Computed values

CaGe₄Pd₆ (No. 187) | r²SCAN | average Bader volume of Ca 13.2 Å^3 | average Bader volume of Pd 17.6 Å^3 | average Bader volume of Ge 15.3 Å^3